Ga4PAs3 (Amm2), uniaxial strain ε = +1.2% along [100] | SevenNet-l3i5 (machine-learned potential) | V/N: 23.0 Å^3/atom